optB88-vdW//rev-vdW-DF2 gives SiH$_{2}$I adsorbed on the Si-terminated CoSi$_{2}$(111) surface precovered with 16.1 Si atoms/nm² (1.12 nm² of surface per periodic cell) (remark: the same calculation in rev-vdW-DF2 missed its lab check on clean surfaces) a reaction energy to form it from the gases SiH$_{4}$, HI and H$_{2}$ of -1.57 eV and a change in E$_{ads}$ with respect to the pristine surface (positive = less strongly bound) of 0.20 eV.

r²SCAN on HSE06 geometries gives Cu on Si's site in α-quartz SiO2 (P3221) (charge 0, spin 3/2, about C2 symmetry, nucleus: O with 1 Si at 1.63 Å and 1 Cu at 1.78 Å, 1.78 Å from the atom with the most spin, mean of 2 alike) (remark: in a test radical the isotropic part was over 25% off the all-electron value) a Fermi contact hyperfine coupling a$_{iso}$ of ¹⁷O of -26.4 MHz and an anisotropic part b of the ¹⁷O hyperfine interaction (A∥ = a$_{iso}$ + 2b) of -12.6 MHz.

DFT-r2SCAN predicts that interstitial H near the interface of amorphous Al2O3 on amorphous InGa3Zn2O8 (5.5 Å into the amorphous InGa3Zn2O8 from interface 2, bonded to 1 O at charge +1, bonded to 2 Ga at charge -1, Fermi level at the VBM of amorphous InGa3Zn2O8, against H2 molecules) (remark: one site in one model; not checked against measurements) has an E^f (q = +1) of -2.44 eV, an E^f (q = 0) of 2.12 eV and an E^f (q = -1) of 2.91 eV.

B3LYP-D4/C-PCM with no outer waters predicts that [TaO(C$_{2}$H$_{4}$NO$_{2}$)$_{2}$(OH)(H$_{2}$O)] in aqueous solution (distorted pentagonal bipyramidal, singlet, ligand bound by 2 amine N and 2 carboxyl O; ligand, in any protonation state: glycinate) has a largest harmonic wavenumber of 3828 1/cm.

transition-state theory on r²SCAN+rVV10 gives the reaction [C4H10O3P]H* + Hf(MeCp)2Me(OMe) → [C4H10O3P]Hf(MeCp)2(OMe)* + CH4 (Hf(MeCp)2Me(OMe) = methoxo(methyl)bis(methylcyclopentadienyl)hafnium) at a full inhibitor layer of butylphosphonic acid (bound by BuPO3H2 → PC4H10O3* + ½ H2; 5.7 per nm²) on clean (0001) surface of ruthenium (surface cell area 1.57 nm², p = 10 Pa) (remark: not checked against measurements; from a constrained structure, not a true saddle; its electronic state is in doubt; the final products' energy is unknown; the reference layer relaxed to a lower form; with estimated vibrations) a log10 of the net rate per site in s⁻¹ at 150 °C, for this reaction in the absence of competing ones of -75.5, a log10 of the net rate per site in s⁻¹ at 250 °C, for this reaction in the absence of competing ones of -61.9 and a log10 of the net rate per site in s⁻¹ at 350 °C, for this reaction in the absence of competing ones of -52.7.

DFT-r2SCAN predicts that P grain-boundary diffusion in fcc Cu along the Σ5 (310)[001] symmetric tilt boundary (remark: this method missed its lab check) has a substitutional P energy relative to the most stable P site there of 0.00 eV, an excess energy of the P_Cu–V_Cu defect complex over the most favorable P state there of 0.38 eV and an energy penalty for P as an interstitial or interstitialcy relative to its most stable state there of 0.10 eV.

DFT-HSE06 gives a Ca$_{Ga}$ center in monoclinic gallia (lowest formation energy configuration for each q) (remark: the supercell may bias an open shell's anisotropy; it may have changed its form; not checked against measurements) a thermodynamic transition level ε(+1/0) relative to the valence band maximum under -2% biaxial strain in the (001) plane of 0.370 eV.

r²SCAN + T-matrix and Boltzmann transport gives Sb on Ga's site in wurtzite GaN (P63mc) (charge +2, no free-carrier scattering, 1e20 defects/cm³) (remark: this method missed its lab check on dopants that give free carriers; the defect's scattering is probably a little low) a mean phonon-defect scattering rate at 1 THz (force-constant perturbation only) of 0.0081 ns⁻¹, a mean phonon-defect scattering rate at 1.5 THz (force-constant perturbation only) of 0.051 ns⁻¹, a mean phonon-defect scattering rate at 2 THz (force-constant perturbation only) of 0.19 ns⁻¹, a mean phonon-defect scattering rate at 3 THz (force-constant perturbation only) of 1.2 ns⁻¹, a mean phonon-defect scattering rate at 4 THz (force-constant perturbation only) of 8.0 ns⁻¹ and a mean phonon-defect scattering rate at 6 THz (force-constant perturbation only) of 26 ns⁻¹.

HSE06+D3(BJ) predicts that an O dangling bond (backed by two Hf) near the interface of amorphous HfO$_{2}$ on monolayer WSe$_{2}$ (within non-crystalline HfO$_{2}$, 1.2 Å from interface no. 2) (remark: one site in one model; one charge is only metastable; this method missed its lab check) has a (+1/0) charge transition level above the VBM of monolayer WSe$_{2}$ of -0.01 eV, a (+1/-1) charge transition level above the VBM of monolayer WSe$_{2}$ of -0.35 eV and a (0/-1) charge transition level above the VBM of monolayer WSe$_{2}$ of -0.69 eV.

DFT-r2SCAN gives a Hg$_{Mg}$ center in magnesia (lowest formation energy configuration for each q) (remark: not checked against measurements) a one third of the trace of the isotropic elastic dipole tensor, Tr(P)/3, in the 0 charge state (positive if the defect expands the lattice) of 12.9 eV.

HISS predicts that substitutional carbon on the silicon site in the vicinity of the polar-face 4H-SiC/SiO$_{2}$ interface (within the 4H-SiC layer, 3.8 Å from its C-polar (000$\bar{1}$) face adjoining SiO$_{2}$ at interface 2, site bonded to 4 C) (remark: one site in one model; one charge is only metastable; its depth differs with its charge; the same calculation in HSE06 missed its lab check) has a Fermi level above the 4H-SiC VBM at which charge states +1 and 0 have equal formation energy of -0.01 eV.

rev-vdW-DF2 gives Ir in place of one Ru atom 4.3 Å below the Al-terminated RuAl(100) surface (remark: run without spin, though it may be magnetic) a vertical position of Ir above the clean surface's outermost atoms of -4.30 Å, an off-center displacement of Ir of 0.01 Å, a shortest Ir–Al distance of 2.60 Å, a shortest Ir–Ru distance of 2.98 Å, a Bader net atomic charge Q(Ir) of -2.43 e and a maximum displacement of the host atoms of 0.02 Å.

DFT-PBEsol predicts that wurtzite GaN doped with 8.33% La on the cation sites ((0001)-oriented film at +1% biaxial strain, single Ga$_{44}$La$_{4}$N$_{48}$ special quasirandom structure) (remark: not checked against measurements) has a clamped static relative permittivity perpendicular to the c axis of 12.09 and an ε$_{33}$^S (static) of 13.40.

RPBE + transition-state theory with r²SCAN vibrations predicts that an Al$_{i}$ center in trigonal Pd$_{2}$Al$_{3}$ (No. 164) (remark: the same calculation in r2SCAN missed its lab check on diffusion in compounds) has a lg D of the defect itself, ⊥ c, 300 °C, D in cm² s⁻¹ of -8.3.

RPBE at r²SCAN's lattice gives the C$_{O}$–Zn$_{In}$ complex in cubic indium sesquioxide (charge +3, C1 symmetry, local vibrational mode: the highest of 3, mainly a stretch of O-C) (remark: its lab check passed, but had no case like this) a wave number within the harmonic approximation of 1331 1/cm.

B3LYP-D4/C-PCM with no outer waters predicts that aqueous [Hf(C3H6NO2)(OH)3(H2O)] (distorted octahedral, singlet, ligand bound by 1 amine N and 1 carboxyl O; ligand, in any protonation state: L-alaninate) has a largest harmonic wavenumber of 3856 1/cm.

DFT-r2SCAN gives an O atom (bonded to 1 In, 2 Ga and 1 Zn; 3.67 Å from the defect) at an O vacancy holding two H (charge 0; as two H on metals; the missing O was bonded to 2 Ga and 1 Zn; nearest metals Ga at 1.9 Å, Zn at 2.1 Å, Ga at 2.5 Å, Ga at 3.1 Å and Zn at 3.4 Å) in amorphous InGaZnO4 (remark: not checked against measurements; a learned potential made the glass; with the core hole its sign may differ) a ΔE$_{B}$(O 1s, initial state) with respect to the pristine-film O average of -0.08 eV and an O 1s binding energy shift without final-state effects, relative to the same atom in the absence of the defect of -0.31 eV.

r²SCAN on r²SCAN+rVV10 geometries predicts that a (0001)-cut slab of B4 (wurtzite, P63mc) ZnO with 3 cationic layers and vacuum on both sides ((2×2) surface cell of 36 Å², F⁻ added to the positive face and H⁺ to the negative face, 2 of each) (remark: not checked against measurements; sensitive to the arrangement of H) has an electron potential energy in vacuum outside the positive polar surface minus that outside the negative one of 1.77 eV.

PBE0-D3(BJ)//ωB97X-D3(BJ) predicts that the gas-phase dissociative electron attachment e⁻ + Mo(MeCp)(CO)(NO) → Mo(MeCp)(NO)⁻ + CO (remark: not checked against measurements; the double hybrid and the other functionals disagree) has a thermodynamic threshold energy at 0 K of 0.97 eV.

transition-state theory on PBE0-D3(BJ) predicts that the gas-phase reaction PH2(NEtMe) → PH + HNEtMe (remark: not checked against measurements; the products need a change of spin) has a log10 of the high-pressure-limit unimolecular rate constant k∞ in s⁻¹ at 200 °C of -9.8, a log10 of the high-pressure-limit unimolecular rate constant k∞ in s⁻¹ at 300 °C of -5.8 and a log10 of the high-pressure-limit unimolecular rate constant k∞ in s⁻¹ at 400 °C of -3.0.

ωB97M-V//r²SCAN+rVV10 with a CCSD(T) cluster correction predicts that the reaction Si-H* + AlMe2(OiPr) → Si-AlMe(OiPr)* + CH4 (ligand exchange on a hydrogen-ended surface) on Si(100)-(2×1), with one H on each dimer atom (1.18 nm² cell) (remark: not checked against measurements) has a ΔE‡ (from the adsorbed state) of 1.44 eV, a transition-state energy relative to the separated reactants of 0.83 eV, an activation energy of the reverse reaction starting from the adsorbed products of 1.89 eV and an overall energy barrier including desorption (largest rise from any state to a later one) of 1.44 eV.

DFT-r2SCAN predicts that an O atom (bonded to 1 In and 3 Zn; 2.46 Å from the defect) at an O vacancy holding two H (charge 0; as two H on metals; the missing O was bonded to 1 In, 2 Ga and 1 Zn; nearest metals Ga at 1.8 Å, Ga at 2.1 Å, In at 2.1 Å, Zn at 2.6 Å and Zn at 3.6 Å) in amorphous InGaZnO_x (In/Ga/Zn molar ratio 1/2/1) (remark: not checked against measurements; a learned potential made the glass; with the core hole its sign may differ) has a ΔE$_{B}$(O 1s, initial state) with respect to the pristine-film O average of -0.06 eV and an O 1s binding energy shift without final-state effects, relative to the same atom in the absence of the defect of 0.05 eV.

DFT-HSE06 gives Ge on Al's site next to a vacancy of Al in alpha-Al2O3 (R-3c) (charge 0, spin 1, about C1 symmetry) (remark: the ground state is unsure) a N↑ − N↓ summed over all Al atoms of -0.03 electrons, a N↑ − N↓ summed over all Ge atoms of 0.00 electrons and a N↑ − N↓ summed over all O atoms of 2.03 electrons.

DFT-PBEsol predicts that the band of the bend of H bonded to two Ge (mixed with the bend of GeH bonded to two Ge; the higher in wavenumber of 2 such; one mode per cell) at the reacting site after the step H* + H* → H2(g) (with both atoms from the first of two neighbouring top atoms that aren't dimerised (GeH-H and GeH-H); each site atom also has an outer H) on H:Ge(001)-2×1 (cell covering 2.6 square nanometres) (remark: the product may have lower forms) has a wave number (harmonic) of 687 1/cm.